Simulation summary

Sr$_2$PdPt$_3$Sb$_4$ [P$\bar{4}$m2], neutral antisite Sb on the Sr sublattice, 30-atom simulation cell
functional: DFT-HSE06
D(E) averaged from about 0.4 eV below to about 0.4 eV above E$_F$: 0.367 states/eV per atom

ZrTiTe4 [P2/m], neutral Zr-on-Ti antisite, 24-atom cell
functional: DFT (LDA)
D(E) averaged from about 0.4 eV below to about 0.4 eV above E$_F$: 0.422 states/eV per atom

MgRh$_3$In$_2$(10$\bar{1}$0) surface [P$\bar{3}$m1], 3.9 Å thick layer
functional: MACE-MPA-0 (machine-learned potential)
specific surface energy: 1.54 J/m2

Zr$_2$CoGa [P2$_1$/m], Mo substitutional on Zr (16-fold site), 1/16 substitution
functional: DFT-PBEsol
remark: doubtful: the average over energy may be far from the value at the Fermi level itself, and can even change the other way
D(E) averaged from about 0.4 eV below to about 0.4 eV above E$_F$: 0.854 states/eV per atom

CuAl7 [P4/mmm], neutral Cu-on-Al antisite (site 3 of 4), 32-atom cell, Al-rich
functional: SevenNet-l3i5 (machine-learned potential)
formation enthalpy: -0.12 eV

BaIr$_2$B$_2$(101) surface [I4/mmm], 3.7 Å thick layer
functional: DFT-HSE06
theoretical VBM–CBM gap: 0.00 eV

Zr$_4$GaSi(101) surface [P4/mcc], 4.1 Å thick layer
functional: r2SCAN+SOC
remark: doubtful: it includes the strain energy of another functional's geometry
specific surface energy: 1.94 J/m2

YScGe4 [P2/c]
functional: DFT-HSE06
remark: doubtful: the cell and its end members may not have kept one structure
mixing energy relative to YGe$_2$ and ScGe$_2$ in the I41/amd structure: 18.00 meV atom⁻¹

Hf3TiC4 [Pmmm], neutral Ti-on-Hf antisite (site 2 of 2), 32-atom cell
functional: DFT-r2SCAN
D(E) averaged from about 0.4 eV below to about 0.4 eV above E$_F$: 0.130 states/eV per atom

NbS (niobium(II) sulfide) [P3m1], In substitutional on Nb, 1/18 substitution
functional: AM05
D(E) averaged from about 0.4 eV below to about 0.4 eV above E$_F$: 0.641 states/eV per atom

Pb$_3$SSe$_2$(100) surface [P2$_1$/m], 14.8 Å thick layer
functional: r2SCAN+rVV10
electron affinity: 3.97 eV

Zr$_2$N$_2$O [C2/m]
functional: DFT-HSE06
cell volume per atom: 14.0 Å^3/atom

NiPtBi2O8 [P2/m]
functional: OFR2
D(E) averaged from about 0.4 eV below to about 0.4 eV above E$_F$: 0.244 states/eV per atom
spin polarisation of the electronic states near the Fermi level: -1.95 %
highest spin moment of any atom: 1.352 Bohr magnetons

LaMnF$_5$ [C2/c]
functional: DD-PBE0
remark: not the ground state
theoretical width of the largest electronic gap close to E$_F$: 7.702 eV
theoretical highest occupied to lowest unoccupied eigenvalue gap: 7.702 eV
highest spin moment of any atom: 4.452 Bohr magnetons

H$_2$Cd$_2$SO$_6$ [C2/c]
functional: TM
theoretical width of the largest electronic gap close to E$_F$: 2.799 eV
theoretical highest occupied to lowest unoccupied eigenvalue gap: 2.799 eV

Cu$_3$Ge (tricopper germanide) [Pm$\bar{3}$m], (111)-oriented surface, 14.8 Å thick layer
functional: r2SCAN+SOC
remark: doubtful: it includes the strain energy of another functional's geometry
specific surface energy: 0.99 J/m2

Hf3Ru4Al [R-3m], W substituting for Hf (14-fold site), 1 in 12
functional: DFT-r2SCAN
ΔE$_{sub}$: 1.25 eV

Mg2YPt9 [P4/mmm], Cu substituting for Mg, 1 in 4
functional: OFR2
remark: doubtful: it includes the strain energy of another functional's geometry
ΔE$_{sub}$: 2.10 eV

RbTlS(11$\bar{2}$0) surface [P3m1], 8.6 Å thick layer
functional: BLYP+D3
VBM depth below vacuum: 2.91 eV

HfCo$_3$Al$_2$ [P$\bar{3}$m1], neutral Co-site vacancy (next to 4 Al and 4 Hf), 36-atom simulation cell
functional: DFT-r2SCAN
remark: doubtful
average displacement of first-nearest-neighbor atoms away from the defect site: -0.053 Å
largest host-atom relaxation distance: 0.171 Å

SnGeSeTe [Cc]
functional: MACE-MPA-0 (machine-learned potential)
bulk modulus B: 25 GPa

CaAu$_2$GaAl [P4/nmm]
functional: DFT-PBEsol
frequency of the lowest Γ-point optical mode (negative values denote imaginary frequencies): 40.89 cm-1

Bi4SO3Te2 [C222]
functional: SevenNet-l3i5 (machine-learned potential)
highest Γ-point phonon frequency of the simulation cell: 396.0 cm-1

α-rubidium azide
functional: DFT-HSE06
theoretical width of the largest electronic gap close to E$_F$: 5.553 eV
theoretical highest occupied to lowest unoccupied eigenvalue gap: 5.553 eV

PtPdNi$_2$(11$\bar{2}$0) surface [R$\bar{3}$m], 6.6 Å thick layer
functional: DFT-PBEsol
theoretical VBM–CBM gap: 0.00 eV

Ni5Ge [Cmme]
functional: DFT-r2SCAN
magnetic moment: 0.30 μB per atom

ZrCuSn [P-6m2]
functional: DFT-r2SCAN
lattice constant a: 4.414 Å
c lattice constant: 6.690 Å
density: 8.045 g/cm³
average nearest-neighbor distance ⟨d$_{NN}$⟩: 2.702 Å
shortest interatomic distance: 2.582 Å

Au6AgSn5 [Pm], neutral Sn vacancy (site 1 of 5), 24-atom cell
functional: DFT-r2SCAN
D(E) averaged from about 0.4 eV below to about 0.4 eV above E$_F$: 0.354 states/eV per atom

RbNaMgO2, (001) film, about 9 Å thick (on the ordered crystal's own axes), with K for the outermost Rb
functional: DFT (LDA)
VBM depth below vacuum: 3.92 eV

Ti$_4$MnSe$_8$(001) surface [F$\bar{4}$3m], 10.4 Å thick layer
functional: DFT-PBEsol
specific surface energy: 0.25 J/m2

V5Mo4Rh [P4/mmm]
functional: DFT-PBEsol
bulk modulus B: 244 GPa

CsCl-type IrAl, Ga substitutional on Ir, 1/16 substitution
functional: r2SCAN+rVV10
ΔE$_{sub}$: 2.77 eV